Q: What does r2SCAN give for Rb2SF4Br2 (I4/mmm, No. 139)?
A: The mean atomic volume is 24.9 Å³/atom.